Compound, Symmetry, Case, Theory, Remark, Result
Ba2O, P4/nmm, -, SevenNet-l3i5 (machine-learned potential), doubtful: it relaxed to a cell whose proportions differ from the given one's by over 8%, volume per atom 41.3 A^3/atom
Ag2MnGeS4, I-4, -, hybrid DFT (HSE06), -, calculated bandgap 2.34 eV
ScLa2, C2/c, -, DFT (PBEsol), doubtful, electron-phonon coupling constant λ 1.967; electron MFP at 300 K 0.709 nm
Lu2WMo, P4mm, -, r²SCAN-L, doubtful: it includes the strain energy of another functional's geometry, E_f 0.14 eV/atom
rhombohedral AsInSeZn, #160, biaxially strained by -1% in the (0001) plane, hybrid DFT (HSE06), -, "calculated direct gap E_g,dir 0.966 eV; ΔE vs. the undeformed cell 1.964 meV per atom; avg. in-plane stress (+ = tension) -1.272 GPa"
trigonal strontium calcium oxide (SrCa2O3), #164, -, DFT (r2SCAN), without LO-TO splitting, highest-frequency Γ mode without LO–TO splitting 504 cm^-1
PbBiO2F, P21/m, -, HSE06+BSE, -, refractive index n at 589 nm with electron-hole interaction 2.422
cubic Rh-Ga compound Rh7Ga, #225, -, DFT (PBEsol), -, volume per atom 13.5 A^3/atom
tetragonal Ag-Zr-Au compound AgZr2Au3, #123, -, DFT (PBEsol), -, crystal density 13.23 g/cm^3; average nearest-neighbor distance 2.867 angstrom; lattice parameter a 3.239 angstrom; c 10.55 angstrom; average nearest-neighbor distance at the 12-coordinate Ag site 2.964 angstrom
cubic manganese cobalt germanide (Mn2CoGe), #216, sheared by +3% between the [110] and [001] axes, PBEsol+DMFT, -, largest local d moment surviving at long times in the paramagnet 3.323 μB; max. d-shell μ_inst 3.526 μB
monoclinic cadmium magnesium sulfide (Cd5MgS6), #12, -, hybrid DFT (HSE06), -, "calculated direct gap E_g,dir 1.468 eV"
cubic Ti-Au-Ni-Al compound TiAuNiAl, #216, -, BEEF-vdW, without LO-TO splitting, highest-frequency Γ mode without LO–TO splitting 257 cm^-1
hexagonal Co-Zn-Al compound CoZn2Al6, #189, -, hybrid DFT (HSE06), doubtful: it includes the strain energy of another functional's geometry, E_f -0.06 eV/atom
trigonal CSi3, #156, under 9 GPa pressure, hybrid DFT (HSE06), doubtful: the cell's symmetry or starting geometry may have kept it from a lower structure, electronic DOS in a window of about ±0.4 eV centered on the Fermi energy 0.255 states/eV per atom
monoclinic KLaRbTe4Y, #10, biaxially strained by -0.8% in the (001) plane, DD-RSH-CAM, -, calculated bandgap 2.44 eV
HgZnTe2, I-42d, -, HISS, without LO-TO splitting, highest-frequency Γ mode without LO–TO splitting 182 cm^-1